Simulation summary

r²SCAN+rVV10 predicts that the reaction Ge-O-H* + ZnEt2 → Ge-O-ZnEt* + C2H6 (next cycle's ligand exchange; following O-H* + GeCl4 → O-GeCl3* + HCl and then O-GeCl3* + H2O → O-GeCl2(OH)* + HCl and then O-GeCl2(OH)* + H2O → O-GeCl(OH)2* + HCl and then O-GeCl(OH)2* + H2O → O-Ge(OH)3* + HCl; the grafted Ge is bonded to one O of the surface) on α-cristobalite SiO₂(101) at a hydroxyl coverage of 4.9 nm⁻² (one OH per silanol Si) (1.63 nm² cell) (remark: charges from the smooth valence density) has an effective Bader charge at the TS geometry of the Zn atom taking part in the reaction of 1.01 e and an effective Bader charge at the TS geometry of the C atom taking part in the reaction of -0.31 e.
r²SCAN+rVV10 predicts that the ligand transfer F* + AlF(CH3)2 → CH3* + AlF2(CH3), which hands CH3 to a top Zn atom (originally bonded to 4 F and 1 O) on surface-fluorinated wurtzite ZnO(10-10), θ(F) = 11.9 nm⁻² (1.34 nm² cell) (remark: the surface is metastable, as it has a lower form) has a qTS(Zn) of the reacting atom (Bader) of 1.32 e, a qTS(F) of the reacting atom (Bader) of -0.89 e, a qTS(Al) of the reacting atom (Bader) of 2.51 e and a qTS(C) of the reacting atom (Bader) of -0.57 e.